Computed values

crystal; symmetry; case; method; remark; DOS near EF (about ±0.2 eV) [states/eV per atom]
KAu3Sn3; Pmmn, No. 59; (1 0 0) facet, film thickness 9.3 Å; HSE12s; doubtful: the k-mesh, or the interpolation on it, may be too coarse; 0.231
LaRuGe3; I4mm; (100) surface, 4.4 Å film; SG4; -; 0.569
Sc2Cu2In; P4/mbm, No. 127; -; AM05; -; 0.775
CuAl5; Pmmm; (110) surface, 4.5 Å film; LDA; doubtful; 0.431
HfZr5N5; C2/m, No. 12; (1 0 0) facet, film thickness 4.8 Å; r2SCAN; -; 0.526
CeFe2P2; I4/mmm, No. 139; (1 0 0) facet, film thickness 5.7 Å; HSE06; -; 0.629
BaCuSn3; I4mm, No. 107; (1 0 0) facet, film thickness 4.9 Å; r2SCAN; doubtful; 0.705
CeCoGe; P4/nmm, No. 129; (1 0 0) facet, film thickness 4.1 Å; PBEsol; doubtful; 1.907